{"formula": "monoclinic W2Co2NiRh", "sg": "#5", "case": "biaxially strained by -1.6% in the (001) plane", "xc": "SG4", "DOS near E_F (about ±0.2 eV) [states/eV per atom]": 1.047}
{"formula": "monoclinic NbW2Mo4", "sg": "#12", "case": "+0.8% strain applied along the [001] axis", "xc": "GGA-PBEsol", "DOS near E_F (about ±0.2 eV) [states/eV per atom]": 0.493, "tension-positive uniaxial stress [GPa]": 2.364}
{"formula": "Au4Pd4Ge", "sg": "I4/mmm", "xc": "GGA-PBEsol", "DOS near E_F (about ±0.2 eV) [states/eV per atom]": 0.406, "polycrystalline shear modulus in the Voigt-Reuss-Hill approximation [GPa]": 37.40, "polycrystalline Young's modulus (Hill) [GPa]": 104.7, "elastic stiffness constant C11 [GPa]": 273.2, "elastic stiffness constant C12 [GPa]": 120.2, "elastic stiffness constant C13 [GPa]": 149.2}
{"formula": "Ca5Cd4Sn", "sg": "P4/mmm", "case": "on the lattice of Ca5In4Sn", "xc": "r2SCAN+SOC", "DOS near E_F (about ±0.2 eV) [states/eV per atom]": 0.585}
{"formula": "rhombohedral Si5C2Ge3", "sg": "#160", "case": "[11-20], [1-100] shear strain component = +6.75%", "xc": "SOGGA", "DOS near E_F (about ±0.2 eV) [states/eV per atom]": 0.161}
{"formula": "Nb3B4", "sg": "Immm", "case": "+3% shear strain between [010] and [100]", "xc": "GGA-PBEsol", "DOS near E_F (about ±0.2 eV) [states/eV per atom]": 0.287, "E_strain [meV atom⁻¹]": 7.533, "shear stress τ [GPa]": 7.847}
{"formula": "ZrPt6Ag", "sg": "P4/mmm", "xc": "r²SCAN", "DOS near E_F (about ±0.2 eV) [states/eV per atom]": 0.827}
{"formula": "trigonal Hf2W7", "sg": "#164", "case": "biaxially strained by -3% in the (0001) plane", "xc": "MVS", "DOS near E_F (about ±0.2 eV) [states/eV per atom]": 0.643}
{"formula": "Mo3Fe", "sg": "Pm-3n", "case": "on the lattice of V3Fe", "xc": "HISS", "remark": "doubtful", "DOS near E_F (about ±0.2 eV) [states/eV per atom]": 0.391}
{"formula": "monoclinic Sb4SSe5", "sg": "#12", "case": "biaxially strained by -3.6% in the (001) plane", "xc": "r²SCAN", "DOS near E_F (about ±0.2 eV) [states/eV per atom]": 0.200, "E_strain [meV atom⁻¹]": 11.29, "mean in-plane stress σ_∥ (positive = tensile) [GPa]": -1.880}
{"formula": "rhombohedral Ir3Te4", "sg": "#166", "xc": "v2-sregTM", "DOS near E_F (about ±0.2 eV) [states/eV per atom]": 0.923}
{"formula": "TiNi4In3", "sg": "I4/mmm", "xc": "r²SCAN", "DOS near E_F (about ±0.2 eV) [states/eV per atom]": 0.407}
{"formula": "hexagonal WTa2S4Se2", "sg": "#187", "case": "biaxially strained by -1.5% in the (0001) plane", "xc": "HSE06+D3(BJ)", "DOS near E_F (about ±0.2 eV) [states/eV per atom]": 0.395}
{"formula": "monoclinic Pd2Cu2Sn", "sg": "#12", "case": "biaxially strained by +1% in the (001) plane", "xc": "r²SCAN", "DOS near E_F (about ±0.2 eV) [states/eV per atom]": 0.372, "E_strain [meV atom⁻¹]": 0.717, "mean in-plane stress σ_∥ (positive = tensile) [GPa]": 0.743}
{"formula": "trigonal Co6N", "sg": "#162", "case": "NM calculation", "xc": "PBEsol+SOC", "DOS near E_F (about ±0.2 eV) [states/eV per atom]": 2.463, "energy relative to the ferromagnetically initialized state [meV per Co atom]": 126.5}
{"formula": "cubic Ta7Ir", "sg": "#200", "xc": "r2SCAN+rVV10", "DOS near E_F (about ±0.2 eV) [states/eV per atom]": 0.793}
{"formula": "orthorhombic CdGe2ZnO4", "sg": "#65", "xc": "LDA", "DOS near E_F (about ±0.2 eV) [states/eV per atom]": 0.073}
{"formula": "tetragonal CaCuAsF", "sg": "#129", "xc": "r2SCAN+D3(BJ)-ATM", "remark": "doubtful", "DOS near E_F (about ±0.2 eV) [states/eV per atom]": 0.346}
{"formula": "monoclinic SnHfSSe3", "sg": "#6", "case": "lattice parameters set to SnTiSSe3 values", "xc": "r2SCAN+rVV10", "DOS near E_F (about ±0.2 eV) [states/eV per atom]": 0.130, "polycrystalline shear modulus in the Voigt-Reuss-Hill approximation [GPa]": 22.89, "polycrystalline Young's modulus (Hill) [GPa]": 59.03, "Hill-averaged Poisson ratio": 0.289}
{"formula": "rhombohedral SnSSe", "sg": "#160", "case": "lattice parameters set to WSSe values", "xc": "optB88-vdW", "DOS near E_F (about ±0.2 eV) [states/eV per atom]": 0.484}
{"formula": "orthorhombic WHfS4", "sg": "#35", "xc": "optB88-vdW", "DOS near E_F (about ±0.2 eV) [states/eV per atom]": 0.607}
{"formula": "tetragonal Mg5Zr3", "sg": "#139", "case": "biaxially strained by -4.5% in the (001) plane", "xc": "LDA", "DOS near E_F (about ±0.2 eV) [states/eV per atom]": 0.869}
{"formula": "CrCo2", "sg": "Cmcm", "case": "+2% biaxial strain in the (001) plane, other dimensions held", "xc": "r²SCAN", "DOS near E_F (about ±0.2 eV) [states/eV per atom]": 1.110, "E_strain [meV atom⁻¹]": 16.98, "mean in-plane stress σ_∥ (positive = tensile) [GPa]": 12.45}
{"formula": "trigonal HfTaSTe3", "sg": "#156", "xc": "HSE06+D3(BJ)", "DOS near E_F (about ±0.2 eV) [states/eV per atom]": 0.461}